Calculated properties

## HgMg3S4 in #156
DFT (PBEsol) results
directional harmonic mean hole mass ⟨1/m_h*⟩⁻¹: 0.435 m₀

## MgSrTe2 in #123
r2SCAN+rVV10 results
directional harmonic mean hole mass ⟨1/m_h*⟩⁻¹: 0.285 m₀